Calculations on Sb (Im-3m) with MS2 (remark: doubtful) yield a mean density of states in a window of roughly ±0.4 eV centred on EF of 0.594 states/eV per atom.
Calculations on FeNbO₃ (Cmcm, #63) with PBE+U yield a lattice parameter a of 7.672 angstrom, a unit-cell edge length b of 7.830 angstrom and a c-axis length of 7.858 angstrom.
Calculations on Li2AgSbBr6 (Fm-3m) with r²SCAN yield a conduction-band effective mass of 0.28 m₀.
Calculations on SiO2 (Pccn) (+1% biaxial strain in the (100) plane) with Vashishta (force field) yield an energy relative to the unstrained structure of 0.651 meV per atom and a mean biaxial stress (tension positive) of 0.768 GPa.
Calculations on PbSi₂ (C2/m, #12) (on the lattice of SnSi2) with LDA yield a N(EF) of 0.074 states/eV per atom.
With GGA-PBEsol, we obtain for Ga₂Al₂SnO₈ (C2/m, #12) (+1% biaxial strain in the (100) plane) a volume per atom of 11.3 Å³ per atom.
With PBE+U, we obtain for SrGdFe₂O₅ (Pmc2₁, #26) a volume per atom of 13.4 Å³ per atom.
Calculations on InB₃N₂As₂ (R3m, #160) (on the lattice of GaB3N2As2) with GGA-PBEsol (remark: doubtful) yield a mean density of states in a window of roughly ±0.2 eV centred on EF of 0.119 states/eV per atom.
With HSE06, we obtain for LiBiHfTiO₆ (F-43m, #216) (at 9 GPa) a calculated band gap Eg of 2.72 eV.
With GGA-PBE, we obtain for LiPSe2 (Cc) a K0 of 19 GPa.
Calculations on Na₅Cl₃I₂ (C2/m, #12) (-1% biaxial strain in the (001) plane) with GGA-PBE yield an energy relative to the unstrained structure of 0.876 meV per atom and a mean biaxial stress (tension positive) of -0.374 GPa.
With GGA-PBE, we obtain for NaBaGaF₆ (P312, #149) a volume per atom of 16.8 Å³ per atom.